DFT results

1. AgTe3I (space group Pmna), As_Te (3-fold site), substitution level 1/24: r2SCAN lattice constant a 16.50 Å, lattice constant b 4.881 Å, lattice constant c 8.903 Å, mean distance from the doped site to its 3 nearest neighbours 2.589 Å, change in volume per atom -1.292 %